Within RPBE on r2SCAN geometries, dissolved Ru in NbSi2 (P6222) (rich limits set by the pure elements or spontaneous vacancies, ignoring other compounds) (remark: the same calculation in r2SCAN missed its lab check; this route is in doubt) is found to have an equilibrium activation energy of diffusion by Nb vacancies, from its most stable site (Nb-rich) of 8.12 eV and an equilibrium activation energy of diffusion by Nb vacancies, from its most stable site (Si-rich) of 6.54 eV.
Within optB86b-vdW on r2SCAN geometries, K in solid solution in niobium(III) nitride (NbN) (#187) (element-rich limits at μi = μi(pure element) or where a vacancy formation energy reaches zero, other compounds neglected) (remark: the same calculation in r2SCAN missed its lab check; a structure wasn't relaxed in its final electronic state; this route is in doubt) is found to have an equilibrium activation energy of diffusion by Nb vacancies, from its most stable site (Nb-rich) of 5.99 eV and an equilibrium activation energy of diffusion by Nb vacancies, from its most stable site (N-rich) of 3.32 eV.